Computed values

GaCo4CuSe6 (C222) by DFT (r2SCAN) => density 5.47 g/cm3, energy relative to competing phases 5 meV atom⁻¹, cohesive energy 3.80 eV/atom
FeCl2 (P21/c) by r2SCAN+rVV10 => density 3.33 g/cm3, cohesive energy 3.67 eV/atom [measured: FeCl2 (R-3m): cohesive energy 3.47 eV per atom (heats of formation); FeCl2 (hexagonal, R-3m): density 3.16 g/cm³ (298 K)]
BaRu2O7 (C2) by r2SCAN+rVV10 => density 4.86 g/cm3, energy relative to competing phases 187 meV atom⁻¹, cohesive energy 4.90 eV/atom
VSiF6 (Fm-3m) by DFT (r2SCAN) => density 3.02 g/cm3, energy relative to competing phases 25 meV atom⁻¹, cohesive energy 5.10 eV/atom
Lu2CI2 (P-4m2) by r2SCAN+rVV10 => density 7.68 g/cm3, energy relative to competing phases 355 meV atom⁻¹, cohesive energy 4.77 eV/atom, N(EF) 0.15 per eV per atom
IrInCdS4 (Imma) by DFT (r2SCAN) => density 6.17 g/cm3, energy relative to competing phases 13 meV atom⁻¹, cohesive energy 3.89 eV/atom
Na3Ge (P63/mmc) by DFT (PBE) => density 2.11 g/cm3, cohesive energy 1.76 eV/atom, N(EF) 0.97 per eV per atom
gamma-VH2 (Fm-3m) by DFT (r2SCAN) => density 4.79 g/cm3, energy relative to competing phases 46 meV atom⁻¹, cohesive energy 3.35 eV/atom, N(EF) 0.44 per eV per atom [measured: density 4.51 g/cm³, cohesive energy 3.42 eV per atom]